Calculated properties

Crystal	Symmetry	System	Theory	Remark	Result	lab value
CuSc2AsS2	R3m, No. 160	-	HSEsol	-	calculated bandgap energy 0.55 eV	-
AZTS	Pm, No. 6	-	r2SCAN+rVV10	-	atomic volume 20.5 A^3/atom	-
Bi7Te	Pnnm, No. 58	-	r2SCAN+rVV10	-	atomic volume 35.0 A^3/atom	-
indium triiodide	Fddd, No. 70	-	r²SCAN	-	formation energy from the elements -0.63 eV per atom	InI3 (P21/c): formation enthalpy = -238 kJ/mol (298 K)
sulvanite-type copper tantalum telluride	-	temperature: 300	GGA-PBEsol	-	largest principal value of the PBEsol BTE lattice thermal conductivity tensor at 300 K 4.82 W/(m K); average κ_L at 300 K without isotope scattering (PBEsol, phonon BTE) 4.88 W/(m K); proportion of heat-carrying phonon scattering caused by 4-phonon interactions at 300 K (Peierls-Boltzmann equation, DFT-PBEsol) 9.1 %; Λ_50 (PBEsol phonon BTE, 300 K) 82.9 nm; a-axis lattice thermal conductivity at 300 K (BTE, PBEsol) 4.82 W/(m K); κ_ph,b (300 K, PBEsol BTE) 4.82 W/(m K)	-
OsAsSe	P21/c	carriers: holes, per-atom: 0.1	r²SCAN	-	superconducting T_c at 0.1 holes/atom (r2SCAN) 1.0 K; superconducting T_c from an anisotropic r2SCAN calculation at a hole concentration of 0.1 per atom 1.1 K; EPC constant λ at a p-type doping level of 0.1 holes/atom (r2SCAN) 0.41; r2SCAN ω_ln for hole doping of 0.1 per atom 19.3 meV	-
Sr3Ti2TaO9	P-3c1, No. 165	double counting: following, bands: r2scan, kelvin: 600, wavelength: 5000	r2SCAN+DMFT at 600 K with no U on the anions, paramagnetic	-	lowest plasmon energy ħω_p from DMFT (highest-conductivity or averaged polarization) 1.29 eV	-
AlSi2As	R3m, No. 160	-	r²SCAN	-	formation energy from the elements -0.28 eV per atom	-
Hf3NbN4	Pm-3m, No. 221	(310)-oriented surface	r²SCAN	-	specific surface energy 2.02 J m⁻²	-
TiWRe2	Fm-3m, No. 225	-	r²SCAN	-	bulk modulus 304 GPa	-
CrZrV2O6	Ibca	-	HSE	-	calculated minimum direct band gap 1.21 eV	-
Tb2Al	Pnma, No. 62	-	r²SCAN	-	atomic volume 26.5 A^3/atom	-
Y2Au6Cd	I4/mmm, No. 139	-	r²SCAN	-	decomposition energy ΔE_d (compound minus competing phases) 44 meV atom⁻¹; electronic density of states at the Fermi level N(E_F) 0.33 per eV per atom	-
CaTi2Ge2O9	R-3c, No. 167	-	GGA-PBEsol	-	volumetric mass density 4.50 g/cm^3; decomposition energy ΔE_d (compound minus competing phases) 78 meV atom⁻¹	-
Mg8Cd2SeS9	P3m1, No. 156	-	r²SCAN	-	rigidity modulus 19 GPa; Young modulus 52 GPa	-
Dy2MgGe2	P4/mbm, No. 127	-	r²SCAN	-	volumetric mass density 7.42 g/cm^3; decomposition energy ΔE_d (compound minus competing phases) -28 meV atom⁻¹; electronic density of states at the Fermi level N(E_F) 0.26 per eV per atom	-
pyrite-type magnesium ditelluride	Pa-3, No. 205	(302)-oriented surface	r²SCAN	-	specific surface energy 0.42 J m⁻²	-
Cu2MgO4	I4_1/amd, No. 141	-	r2SCAN+U	-	rigidity modulus 28 GPa; Young modulus 77 GPa	-
NbSi	Cmcm, No. 63	-	r²SCAN	-	minimum eigenvalue of the electron-phonon resistivity tensor ρ_e-ph at 300 K 24.48 μΩ-cm	-
rhombohedral bismuth(III) iodide	-	-	HSE	-	calculated bandgap energy 3.08 eV	band gap = 1.7 eV (direct)
Au3InO6	C2/m, No. 12	-	strained cells' stresses (r2SCAN)	-	longitudinal modulus M passed to AMSET 160 GPa	-
rock salt scandium monoarsenide	-	-	revTPSS	-	volumetric mass density 4.92 g/cm^3; electronic density of states at the Fermi level N(E_F) 0.13 per eV per atom	-
MgNi3O7	P-1, No. 2	(-111)-oriented surface, spin polarization neglected	r²SCAN	may be polar	specific surface energy 1.08 J m⁻²	-
CdV4O11	Cmcm, No. 63	(010)-oriented surface	r²SCAN	-	specific surface energy 0.28 J m⁻²	-